cubic perovskite barium metaplumbate by r2SCAN+rVV10 => shear modulus μ 74 GPa, Young's modulus (Y) 186 GPa
cubic Sr (strontium) (Fm-3m) by r2SCAN+rVV10 => shear modulus μ 6 GPa, Young's modulus (Y) 14 GPa [observed: shear modulus = 6.1 GPa (fcc), Young's modulus = 15.7 GPa (fcc, 300 K, annealed)]
hexagonal Er4P3I (P6_3/mmc) by DFT-r2SCAN => shear modulus μ 46 GPa, Young's modulus (Y) 114 GPa
Li3BiBr6 (C2) by DFT-r2SCAN => shear modulus μ 10 GPa, Young's modulus (Y) 24 GPa
cubic La4Zn2O (Fd-3m) by r2SCAN+rVV10 => shear modulus μ 24 GPa, Young's modulus (Y) 63 GPa
cubic Zr6Ni23 (Fm-3m) by r2SCAN+rVV10 => shear modulus μ 88 GPa, Young's modulus (Y) 230 GPa
triclinic Cu21Ag19 (P1) by DFT-r2SCAN => shear modulus μ 38 GPa, Young's modulus (Y) 104 GPa
tetragonal ScCu2 (I4/mmm) by DFT-r2SCAN => shear modulus μ 46 GPa, Young's modulus (Y) 122 GPa
monoclinic Cd2Zn2TeSe3 (C2) by r2SCAN+rVV10 => shear modulus μ 20 GPa, Young's modulus (Y) 54 GPa
orthorhombic In4Te3 (tetraindium tritelluride) (Pnnm) by DFT-r2SCAN => shear modulus μ 16 GPa, Young's modulus (Y) 39 GPa
trigonal Sc3PtCu2 (P-3m1) by DFT-r2SCAN => shear modulus μ 44 GPa, Young's modulus (Y) 117 GPa
tetragonal TiTaN2 (P4/mmm) by DFT-r2SCAN => shear modulus μ 176 GPa, Young's modulus (Y) 448 GPa